Simulation summary

- rutile SnO₂ [No. 136], Al(Sn)-Zn(Sn) pair, charge -2, spin 1/2, about Cs symmetry, nucleus: Sn with 6 O at 1.99 to 2.15 Å, 2.15 Å from the atom with the most spin: r2SCAN on HSE06 geometries (remark: the isotropic part lacks core polarization) a_iso(¹¹⁹Sn) 167 MHz, anisotropic part (A∥ − a)/2 of the ¹¹⁹Sn hyperfine interaction 7.95 MHz